First-principles data

## Y2Sc2Se3S in Pm, -1% (001) biaxial strain
r2SCAN results
density of states within about 0.2 eV of the Fermi energy: 0.239 states/eV per atom
energy difference ΔE with respect to the unstrained lattice: 2.034 meV atom⁻¹
mean in-plane normal stress in the tension-positive convention: -1.474 GPa

## Ca4PdZn in P4/mmm
r2SCAN results
density of states within about 0.2 eV of the Fermi energy: 0.669 states/eV per atom
direction-averaged Drude plasma frequency: 3.884 eV
ħω_p,ab: 3.589 eV
ħω_p,c: 4.414 eV
orientation-averaged ρλ product: 19.96 10⁻¹⁶ Ω m²
ab-plane ρ × λ: 21.94 10⁻¹⁶ Ω m²

## HfWTi2C4 in R3m
PET-OMAD-S (machine-learned potential) results
atomic volume: 10.5 Å³ per atom

## LiSc2NbO6 in R3, +3% (0001) biaxial strain
LDA results
energy difference ΔE with respect to the unstrained lattice: 19.34 meV atom⁻¹
mean in-plane normal stress in the tension-positive convention: 9.095 GPa

## B2 PdAl in Pm-3m, -1.2% biaxial strain in the (001) plane
LDA results
remark: doubtful: the k-mesh, or the interpolation on it, may be too coarse
atomic volume: 13.7 Å³ per atom

## RbCsAuBi in Ama2
PBEsol results
remark: doubtful
directionally averaged hole effective mass (harmonic mean): 1.380 m0

## CdPtF6 in R-3
HSE06 results
computed minimum direct band gap: 4.426 eV

## MgNiO2 in I41/amd, +1% (001) biaxial strain
rigid-ion Morse (force field) results
remark: not the ground state; without LO-TO splitting
highest Γ-point phonon frequency: 663 cm^-1